Calculated properties

VPtB in Cmcm by HSEsol → calculated band gap 0.00 eV